Calculated properties

We ran r2SCAN+rVV10 on the reaction Si4H10(g) → Si2H5* + Si2H5* (dissociative adsorption) at two neighbouring rebonded atoms at a step's foot (bare Si and bare Si) on otherwise H-covered Si(001)-2×1 with rebonded SB steps (4.73 nm² cell) and found that its zero-point energy correction to the activation energy from the adsorbed state is 0.00 eV, its zero-point energy correction to the transition-state energy relative to the separated reactants is -0.03 eV, its ZPE correction to the adsorption energy of the unreacted adsorbed state is -0.03 eV and its zero-point vibrational contribution to the energy of reaction, with the separated reactants as the zero of energy and the product as the final state is 0.03 eV.